r²SCAN + Boltzmann transport with a constant mean free path run on Sr2N (R-3m), r2SCAN structure (remark: this method missed its lab check; without dispersion, so weakly bound layers or chains may lie too far apart; so anisotropic that a polycrystal's value can lie far from the mean) finished: apparent carrier density from the size of the mean Hall coefficient at 295 K = 1.58 ×10²² cm⁻³, Hall mobility at 295 K per nm of mean free path = 1.06 cm²/(V s)
r²SCAN+rVV10 run on a free-standing (100) film of 8 cation layers cut from polar orthorhombic (Pca21) HfO2, polar axis c, in-plane lattice relaxed, with areas as cut, bare (remark: not checked against measurements) finished: polar displacement in the film's middle as a share of the bulk's (along the bulk's direction) = 91 %, polar displacement of the cations relative to the anions in the film's middle (in-plane magnitude) = 0.261 Å, polar displacement of the cations relative to the anions in the film's middle (out-of-plane magnitude) = 0.000 Å
optB88-vdW//r²SCAN+rVV10 run on H-passivated Si(110) with a single H bonded to every outermost Si atom, reaction Si-H* + B2H6 → Si-B2H5* + H2, 1.25 nm² cell (remark: r2SCAN+rVV10 missed its lab check on barriers; a lower path may exist) finished: activation barrier (from the adsorbed state) = 1.82 eV, transition-state energy (relative to the separated reactants) = 1.55 eV
ωB97M-V//ωB97X-D3(BJ) run on gas-phase dissociation Ge(dmamp)2⁺ → Ge(dmamp)⁺ + dmamp, dmamp: 1-dimethylamino-2-methyl-2-propoxo (remark: not checked against measurements) finished: dissociation energy at 0 K = 2.92 eV
r²SCAN on r²SCAN+rVV10 geometries run on SiO2 (amorphous, 4.1 surface OH per nm²), O atom (bonded to C and Ti, and to Si of the surface) of intact adsorbed Ti(OMe)4, coverage 0.69 per nm² (remark: one small patch, and a learned potential made the glass; the surface is metastable, as it has a lower form) finished: Bader charge of O (ground state) = -1.36 e, Bader charge of O (with the core hole, counting its charge) = -0.79 e, adsorbate's gain of Bader electrons with the core hole (which overstates the charge transfer) = 0.14
r²SCAN with semicore states run on low-density amorphous InGaZnO4 (5.24 g/cm³), In atom (bonded to 5 O at 2.07 to 2.14 Å), defect-free, quenched sample 4 (remark: such values missed their lab check, which had only other elements; a learned potential made the glass) finished: quadrupole coupling C_Q of ¹¹⁵In = 168 MHz
optB88-vdW//rev-vdW-DF2 run on reaction Ru(cymene)(tmm)* → Ru(CH2C(CH)CH2)(cymene)* + H* on Ru(0001) precovered with 10.1 H per nm², 1.59 nm² cell, cymene: p-cymene, tmm: trimethylenemethane (remark: the same calculation in rev-vdW-DF2 missed its lab check on clean surfaces' barriers; the search may have missed a lower arrangement of the layer) finished: activation barrier from the adsorbed reactant = 0.22 eV
a collision-limit estimate on PBE0-D3(BJ) with Lindemann falloff run on gas-phase reaction Ru(MeCp)2 → Ru(MeCp) + MeCp (remark: not checked against measurements) finished: log10 of an upper bound on the rate constant in s⁻¹ (300 °C, in 100 Pa of N2) = -29.6
r²SCAN-D4//ωB97X-D3(BJ) run on the gas-phase dissociative ionization e⁻ + PhNHMe → C7H8N (SMILES C[N]c1ccccc1) + H⁺ + 2 e⁻, parent molecule: N-methylaniline finished: thermochemical threshold energy at 0 K = 17.17 eV
transition-state theory on HSE06-D3(BJ)//r²SCAN+rVV10 run on amorphous MoO3 slab with a surface OH density of 4.1 per nm², modeling the native oxide on molybdenum, reaction O-H* + SiMe3(NMe2) → O-SiMe3* + HNMe2 (SiMe3(NMe2) = (dimethylamino)trimethylsilane), 1.46 nm² cell, gas at 10 Pa (remark: r2SCAN+rVV10 missed its lab check on sticking probabilities; a lower, reacted state exists; from a constrained structure, not a true saddle; one patch of a glass that a learned potential made; with estimated vibrations) finished: log10 of the reaction probability per collision (250 °C) = -4.9
r²SCAN + Boltzmann transport run on NiCuSb2 (P-3m1) (remark: this method missed its lab check) finished: phonon-limited resistivity at 673 K (along a) = 18.6 μΩ cm, phonon-limited resistivity at 673 K (along c) = 31.8 μΩ cm, phonon-limited resistivity at 673 K (averaged over directions) = 21.6 μΩ cm
scalar-relativistic r²SCAN run on pair of neutral Sc atoms in vacuum, lowest electronic state found, the interaction energy over the bare nuclei's repulsion (remark: not checked against measurements) finished: screening function (1.8 Å apart) = 0.000266, screening function (2 Å apart) = -0.000133, screening function (2.2 Å apart) = -0.000327